* In–As bond cleavage in In(OH)₂(H₂O)-AsH₂ (a cluster model of InAs) by HF₂⁻ in aqueous solution, 3 additional explicit waters, etchant concentration 1 mol/L, via initial coordination of the entering group to the metal: ωB97M-V/SMD//B3LYP-D4 (remark: this method missed its lab check; the vibrations don't confirm a saddle; includes the metal's uptake of water; the metal may hold too few waters) ΔG(isolated reactants → In–As cleavage TS4) at 25 °C 19.0 kJ/mol